Computed values

- HfTiCu (space group #129): r2SCAN density of electronic states g(E) within roughly 0.2 eV on either side of the Fermi level 0.502 states/eV per atom
- ZrFe2Si2 (space group #139), in the GdFe2Si2 lattice: PBEsol density of electronic states g(E) within roughly 0.2 eV on either side of the Fermi level 0.765 states/eV per atom
- GeSi7 (space group #146): PBEsol density of electronic states g(E) within roughly 0.2 eV on either side of the Fermi level 0.145 states/eV per atom
- TaIrPtZn (space group #119): vdW-DF density of electronic states g(E) within roughly 0.2 eV on either side of the Fermi level 0.351 states/eV per atom, mean Fermi speed 2.739 10⁵ m/s